First-principles data

zircon-type thulium orthovanadate was studied in r2SCAN, where its in-plane (ab) electron effective mass equals 1.4 m_e and its c-axis electron effective mass equals 1.0 m_e.
Within r2SCAN, YCu5S4 [Immm] is found to have an electron effective mass along a of 0.092 m_e, an electron effective mass along [010] of 0.14 m_e and a c-axis electron effective mass of 0.24 m_e.
Within r2SCAN, ZnNbF6 [P312] is found to have a c-axis electron effective mass of 36 m_e.
Within r2SCAN, SnLi2Rb2O4 [#12] is found to have an electron effective mass along [010] of 0.35 m_e, an electron effective mass me* at 4° from a of 0.44 m_e and an effective electron mass at 4° to the ab-plane normal of 0.50 m_e.
Zn5K2As4 [#63] was studied in r2SCAN, where its electron effective mass along a equals 0.14 m_e, its c-axis electron effective mass equals 0.15 m_e and its electron effective mass along [010] equals 0.23 m_e.
Nb3Sc11O24 [#1] was studied in r2SCAN, where its electron effective mass along a equals 5.7 m_e and its effective mass of electrons (4° from the normal to the a–c plane) equals 22 m_e.
C16H14Cl3N3O [P-1] was studied in r²SCAN+rVV10, where its electron effective mass at 4° from the b axis equals 2.2 m_e, its effective mass mn* for electrons 6° away from [10−1] equals 17 m_e and its effective mass mn* for electrons 24° away from [101] equals 42 m_e.
Within r²SCAN+rVV10, Tl5NpS5 [P-1] is found to have an effective mass mn* for electrons 20° away from [01−1] of 2.0 m_e, an effective mass mn* for electrons 10° away from [1−1−1] of 3.6 m_e and an electron effective mass me* at 17° from a of 5.1 m_e.
Within r²SCAN+U, LiCrF4 [I41md] is found to have an in-plane (ab) electron effective mass of 7.7 m_e and a c-axis electron effective mass of 17 m_e.
Within r²SCAN+rVV10, chromium tritelluride (CrTe3) [#14] is found to have an electron effective mass along [010] of 0.49 m_e, a c-axis electron effective mass of 0.70 m_e and an electron effective mass perpendicular to the bc plane of 14 m_e.
Ag3BrCl2 [#9] was studied in r²SCAN+rVV10, where its [101]-direction electron mass equals 0.26 m_e and its electron mass transverse to that direction equals 0.30 m_e.
Ag2V2O7 [C2/m] was studied in r2SCAN, where its electron effective mass along [010] equals 0.72 m_e, its effective electron mass at 4° to the ab-plane normal equals 2.4 m_e and its electron effective mass me* at 4° from a equals 8.1 m_e.
CoLi2Fr2O4 [#2] was studied in r²SCAN+U, where its electron effective mass at 6° from the b axis equals 15 m_e.
Ca2RbCsSb2 [#99] was studied in r²SCAN+rVV10, where its in-plane (ab) electron effective mass equals 1.1 m_e and its c-axis electron effective mass equals 0.42 m_e.
K4GaBr7 [C2] was studied in r²SCAN+rVV10, where its electron effective mass me* at 3° from a equals 0.84 m_e, its effective electron mass at 3° to the ab-plane normal equals 1.5 m_e and its electron effective mass along [010] equals 1.8 m_e.
zirconium monosulfide (ZrS) [#109] was studied in r2SCAN, where its in-plane (ab) electron effective mass equals 0.31 m_e and its c-axis electron effective mass equals 0.70 m_e.